According to LAK on r2SCAN geometries, an O atom (bonded to 1 In, 1 Ga and 2 Zn at 1.93 to 2.11 Å) in a-InGaZnO4 model prepared by cooling at 270 K/ps (quenched structure 1, no defects) (remark: such values missed their lab check; a learned potential made the glass) has a ¹⁷O quadrupole coupling C_Q (eQV_zz/h) of -1.82 MHz.